SrTlSCl in R3m, neutral Sr vacancy (V_Sr), periodic cell with 28 atoms by r2SCAN+rVV10 -> mean outward shift of the defect site's first shell of neighbours 0.212 Å, largest shift of a host atom 0.991 Å
LaAuSi in P-6m2, (11-20) surface, 10.8 Å film by MS1 -> work function 3.62 eV
Rh2Pt4In3Sn5 in Pm by r²SCAN (remark: doubtful: the k-mesh, or the interpolation on it, may be too coarse) -> lattice constant a 7.281 Å, lattice constant b 4.154 Å
Sc4Zr5 in I4/mmm by PET-OMAD-S (machine-learned potential) -> volume 22.7 Å³ per atom
β-Li3TaO4 in C2/c, S substituting for O (site 4 of 4), 1 in 16 by LDA (remark: doubtful: it includes the strain energy of another functional's geometry) -> substitution energy 4.26 eV
ZnP2 in Pna21, (100) surface, 18.4 Å film by PBEsol -> surface energy 0.62 J/m²
Ba2CuGe2O7 in P-421m, (100) surface, 12.7 Å film by r2SCAN+rVV10 -> electron affinity 3.78 eV
ZrTaN3 in Pnma, (100) facet, thickness t = 11.4 Å by HISS+SOC -> electron affinity 4.97 eV